First-principles data

1. surface reaction AlH(CH3)2* → Al(CH3)2* + H* on NiAl (110), Al/Ni-terminated, carrying 2.4 Cp per nm² beforehand, slab area 1.64 × 10⁻¹⁴ cm² per cell: harmonic transition-state theory on optB88-vdW//rev-vdW-DF2 (remark: the same calculation in rev-vdW-DF2 missed its lab check on clean surfaces' barriers; the layer rearranges into a higher form than its reference, and a lower one may exist; the search may have missed a lower arrangement of the layer; any barrier to entering the layer is left out) log10(sr) at 300 °C, with sr the reactive sticking coefficient without blocking by the layer 0.0
2. substitutional In on the Si site near the a-SiO2/a-InGaZnO4 interface, model 2, interface 1, depth 5.7 Å into a-SiO2, 4 oxygen neighbors: TASK (remark: one site in one model; involves a charge at which the stack's own anions bond to each other; the same calculation in HSE06 missed its lab check) defect effective U parameter centered on charge state 0 0.65 eV
3. ordered Hf0.5Zr0.5O2 (space group P21), Be incorporated on the Hf sublattice, atomically ordered alloy: r2SCAN with HSE06 band edges (remark: the host's gap may be too narrow; the carriers probably lie mostly on the host's atoms) (0/2-) CTL above the VBM 1.48 eV, (0/2-) CTL below the CBM 4.23 eV
4. HfO2(-111) (monoclinic, hydroxylated, 2.3 terminal OH nm⁻² + 2.3 bridging OH nm⁻²), surface Hf atom (bonded to 6 O, and to Cl of the adsorbate; 1.9 Å below the adsorbate-free surface's top heavy atom; one of 2 alike) beside reacted PCl3 (split into Cl2P (on Hf and O) and Cl (on Hf)), at a coverage of 0.76/nm²: r2SCAN on r2SCAN+rVV10 geometries (remark: other products may be lower) Bader atomic charge q(Hf) in the electronic ground state 2.63 e, Bader charge on Hf in the core-hole state, including the charge of the hole 2.77 e
5. the gas-phase dissociative electron attachment e⁻ + Zr(OMe)4(SMe2) → Zr(OMe)4⁻ + Me2S: ωB97M-V//ωB97X-D3(BJ) (remark: not checked against measurements) minimum energy thermochemically required for the reaction at 0 K 0.92 eV
6. reaction Rh(EtCp)(chd)* + O* → Rh(EtCp)* + cyclo[CH(O)CHCH2CH2CHCH]* on Rh(100), chd: 1,3-cyclohexadiene: harmonic transition-state theory on RPBE//rev-vdW-DF2 (remark: the path may rise further; only an estimate, as no saddle converged) common logarithm of the rate constant of the forward reaction in s⁻¹ per site, at 200 °C and unit coverages 1.8, common logarithm of the rate constant of the forward reaction in s⁻¹ per site, at 300 °C and unit coverages 3.7, common logarithm of the rate constant of the forward reaction in s⁻¹ per site, at 400 °C and unit coverages 5.0, log10 of the site-normalized backward rate constant in s⁻¹ at unit coverages, 300 °C -8.4
7. amorphous ternary oxide containing gallium and zinc in a mole ratio of 1 to 2, O atom (bonded to 1 Ga and 2 Zn; 3.94 Å from the defect) at interstitial H (charge -1; as a hydroxyl; nearest metals Zn at 2.4 Å, Zn at 2.4 Å, Zn at 2.7 Å, Zn at 2.9 Å and Ga at 3.3 Å): r2SCAN meta-GGA (remark: not checked against measurements; a learned potential made the glass; metals trap two of the electrons, and in HSE06 such forms are almost never as stable as charge +1; includes a lasting rearrangement of the glass; without the cell's charged background, about 0.2 eV higher per unit of positive charge; with the core hole its sign may differ) initial-state O 1s core-level shift (CLS) from the mean O binding energy in the defect-free film -0.31 eV, O 1s BE shift (initial state only, same atom, defective minus pristine) 0.16 eV
8. amorphous ternary oxide containing indium and gallium in a mole ratio of 2 to 1, O atom (bonded to 3 In and 1 Ga; 3.31 Å from the defect) at an O vacancy (charge +2; the missing O was bonded to 2 In and 1 Ga; nearest metals In at 2.2 Å, In at 2.2 Å, Ga at 2.9 Å, In at 3.1 Å and Ga at 3.2 Å): LAK on r2SCAN geometries (remark: such values missed their lab check; a learned potential made the glass; the sign means little, as η is near 1) ¹⁷O quadrupolar coupling constant C_Q -2.22 MHz
9. (0001) surface of AlN with three fluorine atoms for every four outermost aluminum atoms, surface Al atom (bonded to 3 N and F; 1.8 Å below the adsorbate-free surface's top heavy atom; one of 2 alike) beside intact adsorbed NH3, at a coverage of 1.00/nm²: r2SCAN on r2SCAN+rVV10 geometries (remark: the slab has an unscreened polarization field; a bond of the surface opens) Bader atomic charge q(Al) in the electronic ground state 2.42 e, Bader charge on Al in the core-hole state, including the charge of the hole 2.68 e, initial-state ΔBE(Al 2p3/2) range across like atoms (max − min) 0.14 eV
10. gaseous CoH(CO), name: carbonylhydridocobalt: binary-encounter-Bethe (BEB) theory on Hartree-Fock orbitals with an ωB97M-V threshold (remark: not checked against measurements) total electron ionization cross section at 10 eV 0.105 Å²
11. zinc-blende-type GaN alloyed with Be and Zr at cation fractions of 25% and 25%, respectively, zero external stress, random alloy modelled by one Ga24Be12Zr12N48 SQS: r2SCAN+rVV10 ECN of N 3.8, average bond distance of N to its bonded neighbors 1.935 angstrom
12. amorphous ternary oxide containing gallium and zinc in a mole ratio of 1 to 1, Zn atom (bonded to 4 O; 3.43 Å from the defect) at interstitial H (charge -1; as H on metal; nearest metals Zn at 1.6 Å, Zn at 1.7 Å, Ga at 2.8 Å, Ga at 3.3 Å and Zn at 3.4 Å): r2SCAN meta-GGA (remark: such values missed their lab check; a learned potential made the glass; usually not the lowest form at this charge; includes a lasting rearrangement of the glass; the sign means little, as η is near 1) ⁶⁷Zn C_Q -11.6 MHz, quadrupole asymmetry parameter η 0.98
13. amorphous 5:1:6 indium-gallium-zinc oxide, In atom (bonded to 6 O at 2.08 to 2.35 Å), sample 7, generated by quenching, no defect introduced: r2SCAN with semicore states (remark: such values missed their lab check, which had only other elements; a learned potential made the glass) ¹¹⁵In quadrupolar coupling constant C_Q -228 MHz
14. gaseous S(NMe2)2, name: bis(dimethylamido)sulfur: ωB97X-D3(BJ) zero-point energy EZP 4.552 eV
15. ferroelectric Pca2_1 ZrO2(111) film sandwiched between Ru(0001) electrodes under short-circuit conditions, 6 cation planes thick, hcp Ru strained to fit the film, abrupt single-domain model, polarization counted from cubic fluorite, with 1/2 O removed and 1/2 F added for each outermost cation at its top interface, polarized toward the top interface: r2SCAN+rVV10 (remark: not checked against measurements) out-of-plane zero-field polarization of the structure at the film center, relative to cubic fluorite 34.1 μC cm⁻², electric displacement at the centre of the film 34.6 μC cm⁻², mid-film ε⊥ (vs. bulk clamped to the film's in-plane lattice) 0.0 %, average out-of-plane polar displacement of cations relative to anions in the bulk 0.17 angstrom
16. wurtzite ZnO (space group P63mc), N on O's site next to a vacancy of Zn, charge +1, C1 symmetry: PBEsol at r2SCAN's lattice (remark: the defect's name may not fit its relaxed structure) nitrogen–oxygen bond distance in the defect center 1.245 angstrom
17. [WO2F3(OH)]³⁻ trianion in the aqueous phase, distorted octahedral geometry, doublet spin state: ωB97M-V/SMD//B3LYP-D4 with no outer waters IAO-derived charge on the tungsten atom 1.89 e, mean q_IAO per F ligand -0.74 e, IAO atomic charge averaged over the oxo O atoms -1.03 e, IAO charge on the hydroxide ligand -0.61 e, intrinsic atomic orbital (IAO) charge of the most positive hydrogen 0.366 e, spin population at the W center 0.85
18. bulk InSb (F-43m) in which 6.25% of the indium sites are occupied by beryllium (impurity density 9.0×10²⁰ cm⁻³), without spin-orbit coupling, r2SCAN+rVV10 cell size and shape kept as before doping, periodically spaced neutral dopants: HSE06 on r2SCAN geometries (remark: not checked against measurements) VBM position above EF 0.307 eV, distance of the Fermi level below the bottom of the conduction band 0.648 eV
19. amorphous ternary oxide containing indium and gallium in a mole ratio of 1 to 5, Ga atom (bonded to 4 O at 1.79 to 1.92 Å), sample 5, generated by quenching, no defect introduced: LAK on r2SCAN geometries (remark: such values missed their lab check; a learned potential made the glass) quadrupole interaction constant C_Q of the ⁷¹Ga nucleus 23.6 MHz
20. diamond cubic Si (space group Fd-3m), Zn on Si's site next to interstitial Co, charge 0, spin 1/2, about Cs symmetry, nucleus: Si with 3 Si at 2.33 to 2.37 Å, 1 Zn at 2.44 Å and 1 Co at 2.64 Å, 2.64 Å from the atom with the most spin, mean of 2 alike: r2SCAN on HSE06 geometries (remark: the ground state is unsure; may be spin-contaminated) N↑ − N↓ in the atom's Voronoi cell -0.006 electrons
21. GaAs (space group F-43m), Si substituting for Ga at the As core of the full 60° dislocation, Burgers vector 1/2⟨110⟩, line along ⟨110⟩, glide plane (111), core structure: glide set, with a 5/7 ring and a single period, one defect per 16.0 Å of line: HSE06 on r2SCAN geometries (remark: not checked against measurements) ground-state charge of the core-segregated defect with EF at the middle of the band gap 1 e, most stable charge state in the bulk with the Fermi level at mid-gap 1 e
22. wurtzite GaN, Fe interstitial defect, μ_tot(q = +2) = 4 μB, μ_tot(q = +1) = 3 μB: r2SCAN meta-GGA (remark: such values missed their lab check) structural relaxation energy of the q = +2 state from the atomic positions of the q = +1 state 0.65 eV, Huang–Rhys factor S for relaxation in charge state +2 from the geometry of charge state +1 25, accepting-mode phonon energy ħΩ for charge state +2, along the +2/+1 configuration coordinate 21 meV, structural relaxation energy of the q = +1 state from the atomic positions of the q = +2 state 0.75 eV, Huang–Rhys factor S for relaxation in charge state +1 from the geometry of charge state +2 26, accepting-mode phonon energy ħΩ for charge state +1, along the +2/+1 configuration coordinate 24 meV
23. Mo_Mg-doped MgZnO2 (Pmc21) at 12.5% site fraction, 2.6×10²¹ Mo/cm³, ordered alloy, periodic array of neutral dopants, at the undoped r2SCAN lattice, site symmetry 1, no spin-orbit coupling: HSE06 on r2SCAN geometries (remark: not checked against measurements; the host is distorted throughout the cell; another form is close in energy, and other methods may prefer it) centroid of the minority-spin Mo d resonance in the conduction band, measured from the valence band maximum 6.00 eV, minimum energy of the minority-spin Mo d band within the conduction band, measured from the valence-band edge 5.09 eV, upper edge of the minority-spin molybdenum d level in the conduction band above the valence-band maximum 7.81 eV, electron filling of the minority-spin molybdenum d level within the conduction band 0.0 %, on-site Mo contribution to the minority-channel Mo d state in the conduction band 61 %
24. amorphous ternary oxide containing indium and zinc in a mole ratio of 1 to 1, In atom (bonded to 5 O; 3.43 Å from the defect) at an O vacancy with one H 2.3 Å away (charge -1; as H on metal; the missing O was bonded to 1 In and 3 Zn; the metals nearest to the vacant site are In at 1.5 Å, Zn at 1.7 Å, Zn at 1.9 Å, Zn at 2.4 Å and Zn at 3.4 Å): HSE06 on r2SCAN geometries (remark: such values missed their lab check, which had only other elements; a learned potential made the glass; it may ionize in a larger cell; metals trap two of the electrons, and in HSE06 such forms are almost never as stable as charge +1) ¹¹⁵In quadrupolar coupling constant C_Q 386 MHz
25. the reaction Si2H6* → 2 SiH3* on Mo(110) precovered with 3.6 Br per nm², 1.12 nm² cell: optB88-vdW//rev-vdW-DF2 (remark: the same calculation in rev-vdW-DF2 missed its lab check on clean surfaces' barriers; an adsorbed state may be short-lived; the barrier may be far too high, as the path may not begin at the reactant's lowest pose; only an estimate, as no saddle converged) reverse reaction barrier with respect to separately adsorbed products 0.70 eV
26. elementary step SiCl4* → SiCl3* + Cl* on the Ni/Si-terminated NiSi(111) surface precovered by 1.3 iPr-amd nm⁻², 1.54 nm² cell, iPr-amd: N,N'-diisopropylacetamidinate: optB88-vdW//rev-vdW-DF2 (remark: the same calculation in rev-vdW-DF2 missed its lab check on clean surfaces' barriers; DFT didn't follow the whole path; the clean surface's cell may differ in width) change in apparent activation energy relative to the clean surface, both measured from the gas phase -0.19 eV
27. gaseous WBr4F: ωB97M-V//ωB97X-D3(BJ) lowest-energy spin multiplicity 2
28. Zn2SnO4 (P4122) with Mo on 12.5% of the Sn sites (1.5×10²¹ cm⁻³), periodic array of neutral dopants, at the undoped r2SCAN lattice, no spin-orbit coupling: TASK on r2SCAN geometries (remark: not checked against measurements; one dopant per cell can't show mixed charge states) host-band free-carrier density normalised to the dopant density 0.00
29. otherwise H-covered Ge(001)-2×1, reaction C3H7* → H* + C3H6(g) (β-hydride elimination; the group's β H atom goes to the Ge atom that bore the alkyl) at the two atoms of one dimer (Ge-C3H7 and Ge-H), 2.56 nm² cell: transition-state theory on HSE06-D3(BJ)//r2SCAN+rVV10 with a ωB97M-V cluster correction (remark: not checked against measurements) log10 of the rate constant in s⁻¹ at 300 °C -16.3, log10 of the rate constant in s⁻¹ at 400 °C -11.8, log10 of the rate constant in s⁻¹ at 500 °C -8.5
30. SiO2(101) (α-cristobalite, single SiOH: 4.9 nm⁻²), O atom (in C4H12NO3Si; bonded to O and C; accepting an H bond from O) of the adsorbed product of the step O-SiH2(NEt2)* + O3 → O-SiH2(NEtCHMe-OOOH)* (earlier: SiH2(NEt2)2 binds at O-H and loses NEt2 as HNEt2), at a coverage of 0.61/nm²: HSE06 ΔSCF on r2SCAN+rVV10 geometries (remark: its lab check passed, but had no case like this; the product may have lower forms; less sure, as electrons probably drifted into a level that the hole pulls down) O 1s binding energy (referenced to the vacuum level of the adsorbate-free surface, calibrated to one measured line) 539.23 eV, O 1s binding energy shift relative to the substrate peak 1.28 eV
31. clean Ni(111), ordered monolayer of the thiol C6H6S (R-SH → RS* + ½ H2, R = phenyl), molecules packed at 3.85 per nm², 2 to a cell: rev-vdW-DF2 (remark: a ring has leant over, and binds through its carbons) average number of bonds to the surface 5.5 per molecule, mean bonding distance between carbon in the molecule and nickel in the surface 2.20 angstrom, mean bonding distance between sulfur in the molecule and nickel in the surface 2.27 angstrom
32. bare diamond(100), with symmetric dimers (2×1), O atom (in CH3O; bonded to C, and to C of the surface) of reacted MeOH (split into CH3O (on C) and H (on C)), at a coverage of 0.99/nm²: PBEsol ΔSCF on r2SCAN+rVV10 geometries (remark: not checked against measurements; other products may be lower) O 1s core-level shift relative to O bonded to H and C in gas-phase methanol -0.97 eV